Ga$_3$Al$_9$N$_2$ in P$\bar{3}$m1, No. 164; SevenNet-l3i5 (machine-learned potential); lowest zone-centre optic mode frequency (negative when imaginary) -96.38 cm^-1
O$_2$ClF in Cc, No. 9; PBEsol+D3; lowest zone-centre optic mode frequency (negative when imaginary) 50.55 cm^-1
BiSbTe3 in Cc; MACE-MPA-0 (machine-learned potential); lowest zone-centre optic mode frequency (negative when imaginary) 28.58 cm^-1
NiRh$_5$ in Cmmm, No. 65; SevenNet-0 (machine-learned potential); lowest zone-centre optic mode frequency (negative when imaginary) 118.9 cm^-1